Calculations on AlSBr in Pmn21 with HSE06+D3 (remark: without LO-TO splitting) yield a highest-frequency Γ mode without LO–TO splitting of 485 cm⁻¹.